Simulation summary

Calculations on a surface Co atom (bonded to 9 Co, and to C of the adsorbate; level with the adsorbate-free surface's top heavy atom; one of 6 alike) beside reacted GaMe3 (split into CH3Ga (on Co) and 2 × CH3 (on Co)) on uncovered (0001) face of cobalt (at a coverage of 1.19/nm²) with RPBE ΔSCF on r2SCAN+rVV10 geometries (remark: its lab check passed, but had no case like this; its calibration, in a metal, may not carry over; other products may be lower; about the mean of a spin-split line) yield an EB(Co 2p3/2) (EF = 0, calibrated to one experimental line) of 778.15 eV.
With DFT-r2SCAN, we obtain for an O atom (bonded to 1 In and 2 Ga; 3.47 Å from the defect) at interstitial H (charge -1; as H on metal; nearest metals In at 1.8 Å, Zn at 2.0 Å, Zn at 2.5 Å, Ga at 3.2 Å and Zn at 3.2 Å) in a-InGaZnO₄ model prepared by cooling at 270 K/ps (remark: such values missed their lab check; a learned potential made the glass; usually not the lowest form at this charge; includes a lasting rearrangement of the glass; the sign means little, as η is near 1) an electric quadrupole coupling constant C_Q of the O-17 nucleus of -4.39 MHz and an asymmetry ηQ of the quadrupole coupling tensor of 0.98.
With rev-vdW-DF2//r2SCAN+rVV10, we obtain for the reaction Hf(C2H5)2* + 2 F* → Hf vacancy + HfF2(C2H5)2(g) at a top Hf atom (originally bonded to 5 F and 1 O) on F-covered amorphous HfO₂ (6.7 F atoms/nm²) (in-plane supercell area: 1.19 nm2) (remark: not checked against measurements; a state may be metastable; one patch of a glass that a learned potential made; the surface is metastable, as it has a lower form) an etch product desorption energy of 3.20 eV.
Calculations on the reaction Pt(CH3)2(Cp)* → Pt(CH3)(Cp)* + CH3* on Si-terminated PtSi(011) (axes b < a < c) with r2SCAN+rVV10//rev-vdW-DF2 (remark: the same calculation in rev-vdW-DF2 missed its lab check; the barrier may be far too high, as the path may not begin at the reactant's lowest pose) yield an intrinsic activation energy of the surface step, from the adsorbed reactant of 0.76 eV.
Calculations on tetragonal ZrO₂ (P42/nmc) with cation sites 6.25% occupied by Y and O sites 1.56% vacant for compensation and 1.56% vacant uncompensated (unstressed, disorder represented by a single Zr₃₀Y₂O₆₂ quasirandom cell) with DFT (LDA) (remark: not checked against measurements) yield a theoretical energy gap (counting any defect levels) of 0.98 eV.
Calculations on the Br-loss channel forming SnCl⁻ in DEA to gaseous SnClBr with PBE0-D3(BJ)//ωB97X-D3(BJ) (remark: not checked against measurements) yield a thermodynamic energy threshold E_thr at 0 K of 2.02 eV.
With r2SCAN+rVV10, we obtain for one Xe atom in hydrogen-free a-SiOC containing 9 at.% carbon (Si₄₂C₁₀O₆₄ cell) (bottleneck in one glass cell, saddle-point geometry, ring composition 6 Si + 1 C + 5 O, center-to-nearest-atom distance 1.78 Å in the unperturbed host, shortest contact r(Xe···O) = 2.57 Å) (remark: the glass is a bond-switching model) a highest harmonic frequency from the guest-only partial Hessian of 200 cm^-1 and a guest harm. vib. freq. (2nd highest, glass fixed) of 180 cm^-1.
Calculations on the loss of one H atom from adsorbed CHCHCHCO to the Ru(0001) surface, leaving CCHCHCO* and H* with rev-vdW-DF2 (remark: this method missed its lab check) yield an intrinsic activation energy of the surface step, from the adsorbed reactant of 0.26 eV.
Calculations on a carbon–magnesium defect pair (Cᵢ–Mg_{Si}) in 4H-CSi (4H polytype, charge -2, Cs symmetry, local vibrational mode: the 3rd highest of 3, in a phonon gap) with PBEsol at r2SCAN's lattice (remark: its lab check passed, but had no case like this) yield a ν_harm of 649 cm^-1.
With optB88-vdW//rev-vdW-DF2, we obtain for splitting of chemisorbed AlClF₂ into adsorbed AlClF and a fluorine adatom on Al-terminated Al₃Ta(110) (remark: this method puts whole depositions too far uphill) a reaction energy at infinite separation of the adsorbed species of 0.81 eV.
Calculations on the gas-phase dissociation SiMe2(OSiMe3) → SiMe2 + OSiMe3 with PBE0-D3(BJ)//ωB97X-D3(BJ) (remark: not checked against measurements) yield a D_0 of 4.58 eV.
Calculations on an In atom (bonded to 5 O; to 6 O without the defect; 2.22 Å from the defect) at an O vacancy (charge +2; the missing O was bonded to 3 In and 1 Ga; nearest metals In at 2.2 Å, In at 2.4 Å, Ga at 2.6 Å, In at 2.8 Å and In at 3.8 Å) in amorphous phase of In-Ga-Zn-O with 4:1:1 cation stoichiometry with DFT-r2SCAN (remark: not checked against measurements; a learned potential made the glass; without the cell's charged background, about 0.2 eV higher per unit of positive charge; with the core hole its sign may differ) yield an initial-state indium 1s core-electron binding energy minus its mean value in the film without defects of 1.00 eV and an In 1s binding energy shift in the initial-state approximation, relative to the same atom without the defect of 0.42 eV.
Calculations on the gas-phase reaction TaCl4(NEt2) → TaHCl4 + EtN=CHMe with CCSD(T)//PBE0-D3(BJ) (remark: not checked against measurements; the saddle lies below the separated products) yield a Δ‡H at 298 K (one step) of 177.9 kJ mol⁻¹.
With rev-vdW-DF2, we obtain for CH₃CH(CH₃)NCHC adsorbed on the Si-terminated NiSi₂(111) surface a closest C(ads)–Si(surf) contact of 1.96 Å, a closest C(ads)–Ni(surf) contact of 2.01 Å, a closest N(ads)–Si(surf) contact of 1.84 Å, a longest carbon-carbon bond length in the adsorbate of 1.53 Å and a longest carbon-nitrogen bond length in the adsorbate of 1.49 Å.
With RPBE//rev-vdW-DF2, we obtain for the BI₃ adsorbate on Mo(111) (remark: the same calculation in rev-vdW-DF2 missed its lab check on binding energies) an adsorption free energy in the harmonic approximation at 200 °C and 10 Pa of 0.25 eV, an adsorption free energy in the harmonic approximation at 300 °C and 10 Pa of 0.49 eV and an adsorption free energy in the harmonic approximation at 400 °C and 10 Pa of 0.72 eV.
With DFT-r2SCAN, we obtain for a Zn atom (neighbours O at 1.88, 1.95 and 2.03 Å; nearest metal Zn at 2.69 Å; 1.72 Å from the defect) with the most spin in its sphere at an O vacancy (charge +1; the missing O was bonded to 4 Zn; nearest metals Zn at 1.7 Å, Zn at 2.0 Å, Zn at 2.4 Å, Zn at 2.5 Å and Zn at 3.4 Å) in amorphous In-Zn oxide (In:Zn = 1:3) (remark: a learned potential made the glass; this form is never the stable one in HSE06) a s contribution to the local spin moment in the PAW sphere of 0.051 electrons, a np↑ − np↓ within the atomic PAW sphere of 0.060 electrons and a nd↑ − nd↓ in the atom's PAW sphere of 0.003 electrons.
Calculations on Ir (Fm3̄m) (under uniaxial tension along [110], all other stress components relaxed) with DFT-r2SCAN (remark: past the first instability in r2SCAN) yield an E_strain at tensile strain ε = 8.8% of 143.3 meV/atom, an E_strain at tensile strain ε = 10% of 175.1 meV/atom, an E_strain at tensile strain ε = 11.2% of 206.7 meV/atom and an E_strain at tensile strain ε = 12.5% of 237.2 meV/atom.
Calculations on O on N's site next to a vacancy of Al in wurtzite AlN (P63mc) (charge 0, spin 1, about Cs symmetry, nucleus: Al with 4 N at 1.87 to 1.89 Å, 1.87 Å from the atom with the most spin, mean of 2 alike, the higher in isotropic coupling's size of 2 such) with PBEsol on HSE06 geometries (remark: the isotropic part lacks core polarization) yield an isotropic hyperfine parameter a for ²⁷Al of -11.3 MHz and a ²⁷Al anisotropic hyperfine constant b (A∥ = a + 2b) of 0.57 MHz.
Calculations on interstitial C next to interstitial C in C (Fd-3m) (charge +1, C2h symmetry, local vibrational mode: the 4th highest of 5 found about its light atoms) with DFT-r2SCAN (remark: the defect has a further local mode, which wasn't calculated) yield a weight in the mode's kinetic energy distribution (KED) of a single C at 1.33 Å from the defect C, highest of 4 such atoms of 0.19, a mode kinetic energy fraction on the 2nd largest contributor of the 4 C neighbors 1.33 Å from the defect's C of 0.19, a fraction of the mode's kinetic energy on one C atom 1.33 Å from the defect C (3rd largest among 4 such atoms) of 0.19, a proportion of the mode's vibrational kinetic energy carried by one C neighbour 1.33 Å from the C of the defect (4th highest of 4 such neighbours) of 0.19, a mode kinetic energy fraction on one of the two defect C atoms of 0.09 and a modal KE fraction on the other defect C of 0.09.
Calculations on an In atom (neighbours O at 2.09, 2.10, 2.13, 2.25, 2.33 and 2.56 Å; nearest metal Zn at 3.21 Å; 3.46 Å from the defect) at interstitial H (charge 0; as H on metal; nearest metals Zn at 1.6 Å, Zn at 2.1 Å, Zn at 2.8 Å, Zn at 3.2 Å and In at 3.3 Å) in amorphous phase of In-Ga-Zn-O with 1:1:2 cation stoichiometry with HSE06 on r2SCAN geometries (remark: a learned potential made the glass; the structure isn't a minimum in HSE06; this method's Ga and In couplings were 30 to 70% too small in two measured radicals; the isotropic part lacks core polarization; this form is never the stable one in HSE06) yield an isotropic hyperfine constant A_iso of ¹¹⁵In of -19.6 MHz, a ¹¹⁵In hyperfine coupling tensor principal component (smallest in magnitude) of -19.3 MHz, an intermediate-magnitude principal value of the ¹¹⁵In hyperfine tensor of -19.6 MHz and an A_max(¹¹⁵In) (hyperfine principal value of largest magnitude) of -19.8 MHz.
With ωB97M-V//r2SCAN+rVV10, we obtain for freestanding monolayer h-BN with adsorbed W(CO)₆ (0.74 intact molecules per nm²) (remark: not checked against measurements) an adsorption energy E_ads (negative = exothermic) of -0.44 eV.
With HSE06-D3(BJ)//r2SCAN+rVV10, we obtain for the etch step PF3(g) → F (on 1 Si) + PF2 (on 1 Si) (PF3 breaking its P-F bond) on pristine Si(100) in the p(2×2) asymmetric-dimer structure (lateral cell size: 1.18 nm²) (remark: its k-points omit Γ, so the gap may be too wide) a theoretical HOMO–LUMO gap of the thin slab before the step, including surface states of 0.80 eV, an E_HOMO − E_vac of the slab before reaction of -5.51 eV, a vacuum-aligned LUMO level of the starting slab of -4.71 eV and a theoretical Eg of the thin slab at the TS, surface states included of 0.87 eV.
Calculations on gaseous PtOBr (name: bromooxoplatinum) with ωB97X-D3(BJ) (remark: a ground state's spin is unsure) yield a Hirshfeld partial charge on platinum of 0.35 e, a Hirshfeld partial charge on oxygen of -0.21 e, a Hirshfeld partial charge on bromine of -0.14 e, a Hirshfeld spin on Pt of 0.34, a Hirshfeld spin on O of 0.68 and a Hirshfeld spin on Br of -0.01.
With optB86b-vdW on r2SCAN geometries, we obtain for vacancy-mediated migration of lithium in AlRu (Pm3̄m) (on the Ru sublattice, in a pair with one Ru vacancy) (remark: the same calculation in r2SCAN missed its lab check; an upper bound) an extrinsic diffusion activation energy (fixed vacancy concentration) of 2.01 eV.
With RPBE at r2SCAN's lattice, we obtain for interstitial N in HfZrO4 (Pc) (polar orthorhombic phase, Hf and Zr in alternate (001) planes, charge +1, C1 symmetry) a minimum N-O bond distance at the defect site of 1.411 Å.
With ωB97M-V//ωB97X-D3(BJ), we obtain for the gas-phase dissociation Me2C=CH2⁺ → CH3C(CH)CH3 + H⁺ (parent molecule: isobutene) (remark: not checked against measurements) a dissociation energy (T = 0 K) of 9.32 eV.
Calculations on SiH2Cl2 adsorbed on Si-terminated ZrSi2(021) (axes c < a < b) with detailed balance with unit sticking on rev-vdW-DF2 (remark: this method missed its lab check on binding energies) yield a log10 k_des(200 °C) in s⁻¹ of 11.8, a log10 k_des(300 °C) in s⁻¹ of 12.5 and a log10 k_des(400 °C) in s⁻¹ of 12.9.
Calculations on Hf(BH₄)₄ in solid form (hypothetical molecular crystal isostructural with the Zr analogue, space group P4̄3m, 1 f.u. per primitive cell) with PBE0-D4//rev-vdW-DF2 (remark: the same calculation in rev-vdW-DF2 missed its lab check on differences between like compounds; the crystal has an imaginary mode) yield a vibrationless sublimation energy Δ_subE at 0 K of 50.6 kJ mol⁻¹, a ΔH_subl at T = 298 K of 46.3 kJ mol⁻¹ and a D4 vdW part of the vibrationless sublimation energy of 59.7 kJ mol⁻¹.
Calculations on the etch step NF3(g) → F (on 1 Ti) + NF2 (on 1 Ti) (NF3 breaking its N-F bond) on unpassivated TiC(100) surface (in-plane supercell area: 1.21 nm2) with r2SCAN+rVV10 yield a zero-point correction to the adsorption energy before reaction of 0.03 eV.
Calculations on diffusion of the Al self-interstitial along the (101)[010] symmetric tilt grain boundary in θ-CuAl2 with RPBE (remark: not checked against measurements; the defect's lowest form includes an antisite, and might come apart; a lower structure of the clean boundary exists) yield a ΔE_seg (reference: same defect in bulk CuAl₂, negative = segregation favored) of -0.65 eV.
Calculations on the gas-phase dissociation AlMe(OEt) → Al(OEt) + CH3 with CCSD(T)//ωB97X-D3(BJ) (remark: not checked against measurements) yield a D_0 of 1.33 eV.
Calculations on the reaction NH2* + H2S → SH* + NH3 (surface group's replacement) on GaN(101̄0) with full NH₂ coverage of the surface Ga sites and full H coverage of the surface N sites (one per site) (0.99 nm² simulation cell) with RPBE//r2SCAN+rVV10 (remark: not checked against measurements; a higher saddle may lie on the way; the saddle covers only a later part of the step) yield an activation energy relative to the initial point of the path of 1.15 eV, a transition state energy with respect to the isolated reactants of 1.06 eV and a barrier for the back reaction of the adsorbed products of 1.38 eV.